Computed values

We ran r²SCAN, on the structure from HSE06, of the electrons alone, at long wavelengths on BeLiP (P4/nmm) and found that its r2SCAN refractive index is 2.741 and its Δn (r2SCAN) is 0.302.

We ran r²SCAN, on the structure from r²SCAN, of the electrons alone on AsGeOs2S2 (Cm) and found that its r2SCAN refractive index is 4.203 and its Δn (r2SCAN) is 0.463.

We ran r²SCAN, on the structure from r²SCAN+rVV10, of the electrons alone, at long wavelengths on PdAsP (P-1) and found that its r2SCAN refractive index is 4.486 and its Δn (r2SCAN) is 0.717.

When C2CaN2O2 (R3c) is calculated with r²SCAN, on the structure from HSE06, of the electrons alone, at long wavelengths, the r2SCAN refractive index is 1.759 and the Δn (r2SCAN) is 0.302.

When Rb3TaO4 (Cmc21) is calculated with r²SCAN, on the structure from r²SCAN+rVV10, of the electrons alone, at long wavelengths, the r2SCAN refractive index is 1.608 and the Δn (r2SCAN) is 0.007.

We ran r²SCAN, on the structure from r²SCAN, of the electrons alone, at long wavelengths on monoclinic FOSc and found that its r2SCAN refractive index is 1.873 and its Δn (r2SCAN) is 0.181.

When LiZr3PO5 (P3m1) is calculated with r²SCAN, on the structure from HSE06, of the electrons alone, at long wavelengths, the r2SCAN refractive index is 2.749 and the Δn (r2SCAN) is 0.552.

When Se5Sn3Tl4 (P1) is calculated with r²SCAN, on the structure from r²SCAN+rVV10, of the electrons alone, at long wavelengths, the r2SCAN refractive index is 3.457 and the Δn (r2SCAN) is 0.210.